monoclinic ZrO2, molybdenum interstitial (Mo_i)
functional: DD-RSH-CAM
d_NN(Mo–O) at q = +6: 1.80 Å
d_NN(Mo–O) at q = +5: 1.86 Å
d_NN(Mo–O) at q = +4: 1.97 Å
d_NN(Mo–O) at q = +3: 2.03 Å
d_NN(Mo–O) at q = +2: 2.06 Å
d_NN(Mo–O) at q = +1: 2.10 Å